ωB97X-D3(BJ) predicts that gaseous SO2Br (name: bromodioxosulfur) has a zero-point energy correction of 0.245 eV.
r2SCAN ΔSCF predicts that an O atom (neighbours In at 2.09 Å (which has 4 O), In at 2.12 Å (5 O), In at 2.19 Å (6 O), Zn at 2.30 Å (5 O); 2.5 Å from the defect) at interstitial H (charge -1; as H on metal; nearest metals In at 2.0 Å, In at 2.0 Å, Zn at 2.8 Å, In at 2.9 Å and In at 3.8 Å) in amorphous In-Zn-O with In:Zn = 1:1 (remark: not checked against measurements; a learned potential made the glass; usually not the lowest form at this charge; without the cell's charged background, about 0.2 eV higher per unit of positive charge) has an EB(O 1s) − ⟨EB(O 1s, defect-free film)⟩ of -0.48 eV.
harmonic transition-state theory on RPBE//rev-vdW-DF2 predicts that Al(C2H5)(CH3)* → Al(CH3)* + C2H5* on Al-terminated Al3Ta(110) has a log10(kf/s⁻¹) at 200 °C of 11.2, a log10(kf/s⁻¹) at 300 °C of 11.4, a log10(kf/s⁻¹) at 400 °C of 11.6 and a log₁₀(k_−1/s⁻¹), reverse step, per site with θ = 1 for each reacting adsorbate, T = 300 °C of 11.8.
rev-vdW-DF2//r2SCAN+rVV10 gives the etch step (*O)SiF3 + SF4(g) → *OSF3 + SiF4(g) (SF4 breaking the last Si-O back bond; once the site has reacted with 2 HF) on amorphous SiO2 with 4.1 OH per nm² (at the Si that starts bonded to F at 1.56, F at 1.57, F at 1.57 and O at 1.60 Å, whose 1.60 Å bond breaks, 1.45 nm² cell) (remark: r2SCAN+rVV10 missed its lab check on barriers; one patch of a glass that a learned potential made; one site of one small amorphous model; the surface is metastable, as it has a lower form) an activation barrier relative to the adsorbed reactants of 0.57 eV, a TS energy relative to isolated reactants of 0.15 eV and a backward barrier from a reaction intermediate of 0.18 eV.
HISS + one-dimensional multiphonon theory with HSE06 coupling gives N_i in baddeleyite-type HfO2 (M_tot = 0 μ_B at q = +1, M_tot = 1 μ_B at q = 0, metastable state at q = 0) (remark: depends on the cell's size; the carrier changes its orbital on the way; from an extrapolated curve; near or past the s-wave limit, so it only shows fast capture; such values missed their lab check badly, and real capture can be far faster) a direct nonradiative multiphonon electron capture cross section at T = 300 K, initial charge state +1 of 3.2e-14 cm².
rev-vdW-DF2 on r2SCAN+rVV10 geometries predicts that isolated Sb atom on a suspended pristine 1T-HfS2 monolayer (remark: the same calculation in r2SCAN+rVV10 missed its lab check; may not be converged) has a binding energy at the most stable site, relative to the free atom (positive = bound) of 0.80 eV and an ETS − E_free atom for penetration through the sheet of 2.54 eV.
ωB97M-V//ωB97X-D3(BJ) gives gaseous HfCl(OEt) (name: chloro(ethoxo)hafnium) (remark: the spin-orbit correction may lower a closed shell slightly too much) a ground-state spin multiplicity (2S + 1) of 1.
HSE06 on r2SCAN geometries predicts that an O vacancy holding one H (charge 0; as H on metal; the missing O was bonded to 2 In and 1 Ga; nearest metals Ga at 1.8 Å, In at 2.0 Å, In at 3.0 Å, Zn at 3.1 Å and In at 3.8 Å) in amorphous InGaZnO4 of low density (4.75 g/cm³) (remark: not checked against measurements; a learned potential made the glass; this form is never the stable one in HSE06) has a second-moment width √M2 of the full In, Ga and H ESR hyperfine envelope of 696.4 mT, a root-mean-square width of the entire electron spin resonance spectrum arising from indium, gallium and hydrogen hyperfine interactions (neglecting the nucleus that broadens it most) of 1.9 mT and an unpaired-spin participation ratio relative to the cell size (about 170 atoms) of 0.017.